{"formula": "Tl2Ni3PtS6", "sg": "P-3m1", "xc": "r²SCAN", "electron mass (in the ab plane) [m_e]": 0.50, "electron mass (along c) [m_e]": 1.2}